Calculated properties

crystal; system; method; remark; Ti-F bond length in the transition state (breaking bond) [angstrom]; Bader charge on the adsorbate in the transition state (net) [e]; zero-point energy contribution to the forward activation barrier [eV]
TiF4* dissociation to TiF3* and F* on N(CH3)2-precovered (3.7 nm⁻²), Si-terminated C54-TiSi2(111); surface cell area 1.36 nm²; rev-vdW-DF2; "the saddle has no imaginary mode on a rigid slab; the surface itself rearranges; the layer rearranges into a higher form than its reference, and a lower one may exist"; 3.04; -0.83; 0.01